| formula | symmetry | case | functional | remark | result |
|---|---|---|---|---|---|
| 4H-SiC | P63mc | Ta on Si's site, on the quasi-cubic site of Si, net spin 0 μB at charge +1 and 1 μB at charge 0 | HISS | this method missed its lab check | donor level (0/+1) above Ev 2.78 eV; donor level (0/+1) below Ec 0.90 eV |
| AlN with an amorphous structure | - | reaction Al-N + NH3 → Al-NH2 + H-N of one molecule with one Al-N bond, at one 1.86 Å bond picked for a low product, with the attacked Al bonded to 4 N, and the leaving N to 4 Al at angles of 94°, 101° and 139° to the bond | PBE0-D3(BJ) on r2SCAN+rVV10 geometries | the same calculation in r2SCAN+rVV10 missed its lab check on reaction energies; a learned potential made the glass; other bonds change too; the search is unsure in glasses with a metal; the attacked bond doesn't fully break; includes a lasting rearrangement of the glass | reaction energy ΔE referenced to the isolated molecule and the bare glass, negative if favorable -1.07 eV |
| gas-phase dissociative electron attachment e⁻ + Si(NMe2)2(OH) → Si(NMe2)(OH) + NMe2⁻ | - | - | r2SCAN-D4//ωB97X-D3(BJ) | not checked against measurements | 0 K thermochemical limit for the reaction 1.50 eV |
| a-HfO2 with a surface OH coverage of 6.7 per nm² | - | reaction [C4H9O3P]H* + HfCp(NMe2)3 → [C4H9O3P]Hf(C5H5)(NMe2)2* + HNMe2 (HfCp(NMe2)3 = (cyclopentadienyl)tris(dimethylamido)hafnium) at a full inhibitor layer of butylphosphonic acid (bound by BuPO3H2 + OH* → PC4H10O3* + H2O; 3.3 per nm²), less one molecule per cell,, 1.19 nm² supercell | optB88-vdW//r2SCAN+rVV10 | not checked against measurements; from a constrained structure, not a true saddle; one patch of a glass that a learned potential made | ΔETS (vs. separated reactants) -1.03 eV; transition-state energy relative to the adsorbed state 0.47 eV |
| non-crystalline In–Ga–Zn oxide with [In]:[Ga]:[Zn] = 10:1:1 | - | In atom (bonded to 6 O; 2.89 Å from the defect) at interstitial H (charge +1; as a hydroxyl; nearest metals In at 2.5 Å, In at 2.6 Å, In at 2.6 Å, In at 2.9 Å and In at 3.1 Å) | r2SCAN | such values missed their lab check, which had only other elements; a learned potential made the glass | C_Q (e²qQ/h) of ¹¹⁵In 314 MHz; ηQ 0.23 |
| amorphous Si3N4 with 4.3×10¹⁴ cm⁻² NH2 and 4.3×10¹⁴ cm⁻² NH | - | reaction N-H* + Ru(EtCp)(dmpd) → N-Ru(dmpd)* + EtCpH (Ru(EtCp)(dmpd) = (2,4-dimethylpentadienyl)(ethylcyclopentadienyl)ruthenium) at a full inhibitor layer of butanal (bound by butanal → C4H8O*; 0.9 per nm²), 1.16 nm² supercell | rev-vdW-DF2//r2SCAN+rVV10 | not checked against measurements; crowded by its periodic images; its edge-sharing tetrahedra may be unusually reactive; one patch of a glass that a learned potential made; the slab has a lower form | transition-state energy relative to the adsorbed state 2.10 eV |
| reaction Ti(CH3CH(CH3)O)* → Ti(CH3C(CH3)O)* + H* on Si-terminated C49-TiSi2(021) (axes a < c < b) | - | - | harmonic transition-state theory on RPBE//rev-vdW-DF2 | the barrier may be too low, as DFT didn't follow the whole path | log10(k1/s⁻¹), forward step, T = 200 °C 1.3; log10(k1/s⁻¹), forward step, T = 300 °C 3.3; log10(k1/s⁻¹), forward step, T = 400 °C 4.7; log10 of the reverse rate constant in s⁻¹ at 300 °C, per site at unit coverages 8.3 |
| splitting of adsorbed CH3CH2CH3 into adsorbed CH3CH2CH2 and one hydrogen adatom on the silicon-terminated (10-11) plane of hexagonal MoSi2 | - | - | RPBE//rev-vdW-DF2 | the reactant is unbound in this method, so this means little | activation barrier relative to the adsorbed reactant 1.76 eV |
| InFCl2⁻(g) → InCl2(g) + F⁻(g) | - | - | ωB97M-V//ωB97X-D3(BJ) | not checked against measurements | dissociation energy (T = 0 K) 3.58 eV |
| gaseous HONO⁺ | - | doublet, cation of: nitrous acid | ωB97X-D3(BJ) | - | internuclear distance of the O–H bond 0.990 Å; minimum N-O bond length 1.132 Å; max. N-O bond distance 1.287 Å |
| rutile TiO2 with 1 Ge for Ti in 8 formula units | - | (101) film clamped to the lattice of RuO2, space group P-1 | r2SCAN+rVV10 | not checked against measurements | O-projected weight of the valence band edge 0.98; CBM Ti fraction 0.92; CBM O fraction 0.06 |
| RuI adsorbed on the Ru(0001) surface | - | - | r2SCAN+rVV10//rev-vdW-DF2 | the same calculation in rev-vdW-DF2 missed its lab check; a pose with a barely broken bond is lower; some starts fell apart, so it may be short-lived | formation energy, ΔE_form, using solid Ru, HI gas and H2 gas as references -0.87 eV |
| the gas-phase reaction TiCl3(NHMe) → TiHCl3 + HN=CH2 | - | - | r2SCAN-D4//PBE0-D3(BJ) | not checked against measurements | ΔH_rxn at 298 K 252.5 kJ mol⁻¹ |
| single copper adatom on a suspended pristine graphene membrane | - | - | RPBE on r2SCAN+rVV10 geometries | not checked against measurements | trans-sheet penetration energy barrier measured from the as-landed position 8.11 eV |
| pristine Cu(111) | - | C atom (bonded to 3 F and C) of intact adsorbed CF3COOH, 1.14 nm⁻² coverage | PBEsol ΔSCF on r2SCAN+rVV10 geometries | not checked against measurements; a charge-transfer final state, so the main line may lie higher | C 1s XPS chemical shift vs. C bonded to 3 F and C in CF3COOH vapor with the adsorbate-free substrate's work function added -1.86 eV |
| gas-phase dissociative ionization e⁻ + Al(C5Me5)Me → Al(C5Me5)⁺ + CH3 + 2 e⁻ | - | - | ωB97M-V//ωB97X-D3(BJ) | not checked against measurements | 0 K thermochemical limit for the reaction 8.14 eV |
| amorphous InGaO_x (In/Ga = 1/5) | - | Ga atom (bonded to 4 O at 1.82 to 1.88 Å) (the 2nd highest in coupling of 3 such), pristine, quenched model 1 | r2SCAN with semicore states | such values missed their lab check; a learned potential made the glass | ⁷¹Ga C_Q -14.7 MHz |
| glassy InGaZnO4 | - | O atom (of a hydroxyl; neighbours Ga at 1.95 Å (which has 5 O), Zn at 2.03 Å (5 O), In at 2.26 Å (5 O); H at 1.009 Å; 1.01 Å from the defect) at an O vacancy holding two H (charge +2; as one H on metal and a hydroxyl; the missing O was bonded to 2 In, 1 Ga and 1 Zn; nearest metals Ga at 2.0 Å, In at 2.2 Å, Zn at 2.5 Å, In at 2.5 Å and Zn at 3.2 Å) | r2SCAN | such values missed their lab check; a learned potential made the glass | C_Q (e²qQ/h) of ¹⁷O -4.06 MHz; ηQ 0.39 |
| amorphous SiO2 with 4.1 OH per nm² | - | reaction O-H* + Ru(tmm)(CO)3 → O-Ru(CO)3(tmm·H)* (Ru(tmm)(CO)3 = tricarbonyl(trimethylenemethane)ruthenium) at a full inhibitor layer of butanoic acid (bound by nPrCOOH + OH* → C4H7O2* + H2O; 3.4 per nm²), less one molecule per cell,, 1.45 nm² cell | ωB97M-V//r2SCAN+rVV10 | not checked against measurements; an unconfirmed saddle; one patch of a glass that a learned potential made; the slab has a lower form | ΔETS (vs. separated reactants) 0.37 eV; transition-state energy relative to the adsorbed state 1.03 eV; shift of the transition-state energy by the inhibitor, inhibited less uninhibited surface, each at its best site 0.24 eV |
| hydroxylated α-Al2O3(0001) surface (15.3 bridging OH nm⁻²) | - | reaction O-AlMe2* + H2O2 → O-AlMe(OMe)* + H2O (oxidant's insertion; following O-H* + AlMe3 → O-AlMe2* + CH4; the grafted Al is bonded to one O and one OH of the surface), 1.37 nm² surface cell | r2SCAN+rVV10 | - | Al-O bond length of the newly formed bond in the product 1.76 Å; C-O bond length of the newly formed bond in the product 1.40 Å |
| w-GaN with Zn at 6.25% of the metal sites and charge-balancing vacancies at 2.08% of the N sites | - | zero stress, one Ga45Zn3N47 special quasirandom structure (SQS) | PBEsol | not checked against measurements | a-axis lattice constant 3.194 Å; cell length c 5.199 Å |
| non-crystalline In–Ga–Zn oxide with [In]:[Ga]:[Zn] = 1:2:1 | - | Ga atom (bonded to 4 O; 3.39 Å from the defect) at an O vacancy (charge +2; the missing O was bonded to 2 Ga and 1 Zn; nearest metals Zn at 2.1 Å, Ga at 2.7 Å, Ga at 2.9 Å, Ga at 3.3 Å and Ga at 3.3 Å) | r2SCAN | such values missed their lab check; a learned potential made the glass; includes a lasting rearrangement of the glass | ⁷¹Ga C_Q 23.9 MHz; ηQ 0.29 |
| theta-CuAl2 | I4/mcm | Ta on Cu's site | r2SCAN | not checked against measurements | P_min, lowest principal value of the elastic dipole tensor Pij (P > 0 for expansion) 10.0 eV; intermediate eigenvalue of the elastic dipole tensor (positive for lattice expansion) 10.0 eV; elastic dipole tensor, max. principal value (> 0 for expansion) 11.8 eV |
| In2LiPd | Fm-3m | DFT-r2SCAN optimised crystal structure | LAK + Boltzmann transport with a constant mean free path | the same calculation in r2SCAN missed its lab check | apparent charge-carrier density from the modulus of the mean Hall constant at 295 K 2.32 ×10²² cm⁻³; Hall mobility μH at 295 K per nanometer of mean free path 2.15 cm² V⁻¹ s⁻¹ |
| adsorbed CCCCC on Si-terminated CoSi2(111) | - | - | rev-vdW-DF2 | this method missed its lab check; the surface itself rearranges | formation energy relative to CH4(g) and H2(g) 9.69 eV |
| wurtzite-structure Al0.67Sc0.33N containing 2.08 at.% magnesium and 2.08 at.% hafnium relative to total cations | - | unstressed single-domain crystal, disorder represented by a single Al30Sc16HfMgN48 quasirandom cell | HSE06 | the same calculation in r2SCAN+rVV10 missed its lab check | piezoelectric coefficient d33 25.3 pm/V; piezoelectric coefficient d31 -9.0 pm/V; piezoelectric coefficient d15 -2.1 pm/V; effective piezoelectric coefficient d33,f of a clamped film along c 13.24 pm/V |
| HfNi4P2 | P42/mnm | DFT-r2SCAN optimised crystal structure | LAK + Boltzmann transport with a constant mean free path | not checked against measurements | orbital magnetoresistance with the field perpendicular to the current (three-axis average, field × mean free path = 100 T nm) 1.8 %; orbital magnetoresistance with the field perpendicular to the current (three-axis average, field × mean free path = 1000 T nm) 42 %; longitudinal orbital MR (three-axis average, field × mean free path = 100 T nm) 0.58 %; longitudinal orbital MR (three-axis average, field × mean free path = 1000 T nm) 11 % |
| aqueous cleavage of the Si-P bond of SiH2(OH)-PH2 (a cluster model of phosphorus-doped silicon) by HF | - | 3 extra explicit H2O, [etchant] = 1 M, associative pathway | ωB97M-V/C-PCM//B3LYP-D4 | this method missed its lab check; in ωB97M-V/SMD it lies below a neighboring minimum, so is no barrier from that side | Gibbs free energy of TS2 (Si–P bond cleavage with H transfer) relative to the separated reactants at 25 °C 53.4 kJ mol⁻¹ |
| the gas-phase dissociative ionization e⁻ + NHiPr → NiPr⁺ (rearranged) + H + 2 e⁻ | - | parent molecule: isopropylaminyl radical | ωB97M-V//ωB97X-D3(BJ) | not checked against measurements | 0 K thermochemical limit for the reaction 10.02 eV |
| reaction Rh(EtCp)(chd)* + H* → Rh(chd)* + EtCpH* on Rh(111) | - | EtCpH: 1-ethylcyclopentadiene, chd: 1,3-cyclohexadiene | harmonic transition-state theory on optB88-vdW//rev-vdW-DF2 | the same calculation in rev-vdW-DF2 missed its lab check on barriers; the path may rise further; only an estimate, as no saddle converged | log10 of the forward rate constant in s⁻¹ at 200 °C, per site at unit coverages 5.6; log10 of the forward rate constant in s⁻¹ at 300 °C, per site at unit coverages 6.9; log10 of the forward rate constant in s⁻¹ at 400 °C, per site at unit coverages 7.7; log10 of the reverse rate constant in s⁻¹ at 300 °C, per site at unit coverages -5.3 |
| gas-phase reaction Co(tmeda)Cl2 + Si2H6 → CoH(tmeda)Cl + SiH3SiH2Cl | - | tmeda: tetramethylethylenediamine | ωB97M-V//ωB97X-D3(BJ) | - | ratio of the Eckart tunneling-corrected to the uncorrected rate constant for the highest TS at 100 °C 1; ratio of the Eckart tunneling-corrected to the uncorrected rate constant for the highest TS at 200 °C 1; ratio of the Eckart tunneling-corrected to the uncorrected rate constant for the highest TS at 300 °C 1; ratio of the Eckart tunneling-corrected to the uncorrected rate constant for the highest TS at 400 °C 1 |
| NiSi | Pnma | (201) slab, outer planes as cut: Si/Ni/Ni/Si at depths of 0.0/0.1/0.9/1.0 Å, axes: 5.2 × 3.4 × 5.6 Å | optB88-vdW//rev-vdW-DF2 | not checked against measurements | surface formation energy 2.12 J/m² |